{"formula": "MoP2", "sg": "C2/m, No. 12", "xc": "r2SCAN", "average nearest-neighbor distance at the 11-coordinate Mo site [Å]": 2.680}
{"formula": "Sr2BiI", "sg": "R-3m, No. 166", "xc": "PET-OMAD-S (machine-learned potential)", "remark": "without LO-TO splitting", "top zone-centre optical mode [cm⁻¹]": 124}
{"formula": "YAgOTe", "sg": "R-3m, No. 166", "xc": "HSE06", "calculated energy gap [eV]": 0.8}
{"formula": "GaNbF6", "sg": "Fm-3m, No. 225", "xc": "PBEsol", "stiffness matrix element C44 [GPa]": 0.74, "Poisson's ratio (Voigt–Reuss–Hill average)": 0.406}
{"formula": "HfTi3Si2", "sg": "P-3m1", "xc": "MACE-MPA-0 (machine-learned potential)", "bulk modulus B0 [GPa]": 155}
{"formula": "Ni5SiAs", "sg": "P4/mmm, No. 123", "xc": "PET-OMat-S (machine-learned potential)", "lowest optical phonon frequency at Γ (imaginary shown as negative) [cm⁻¹]": 138.0}
{"formula": "Mg2AlNbO6", "sg": "R3, No. 146", "xc": "r2SCAN", "calculated energy gap [eV]": 4.2}
{"formula": "Nb4TiMo3", "sg": "P4/mmm, No. 123", "xc": "AM05", "cell volume per atom [Å^3/atom]": 16}
{"formula": "Au2AgSn", "sg": "P4/mmm, No. 123", "xc": "SCAN", "N(E) within ~0.2 eV of EF [states/eV per atom]": 0.271, "mean Fermi speed [10⁵ m/s]": 10.38}
{"formula": "Ag3BiS2Te2", "sg": "C2, No. 5", "xc": "r2SCAN", "cell volume per atom [Å^3/atom]": 29}
{"formula": "K2Li2STe", "sg": "P4mm", "xc": "HSE06", "maximum phonon frequency at Γ (simulation cell) [cm⁻¹]": 400.1}
{"formula": "TaRh2Zn", "sg": "P4/mmm, No. 123", "xc": "HSE06", "lowest optical phonon frequency at Γ (imaginary shown as negative) [cm⁻¹]": 93.02}
{"formula": "RbK2ReO4", "sg": "I-4", "case": "+1.6% biaxial strain in the (001) plane", "xc": "SevenNet-0 (machine-learned potential)", "lowest optical phonon frequency at Γ (imaginary shown as negative) [cm⁻¹]": 63.13}
{"formula": "Ga4Sn3GeSe4", "sg": "Cm, No. 8", "xc": "LDA", "remark": "doubtful: it includes the strain energy of another functional's geometry", "ΔH_mix relative to GaGeSe (R-3m) and GaSnSe (R-3m) [meV/atom]": 5.632}
{"formula": "LiTlTiF6", "sg": "P312, No. 149", "xc": "PBEsol", "calculated lowest direct bandgap [eV]": 3.580}
{"formula": "CdZnS2", "sg": "Pmn2_1, No. 31", "case": "lattice parameters set to CdZnSe2 values", "xc": "HSE06", "calculated lowest direct bandgap [eV]": 2.130}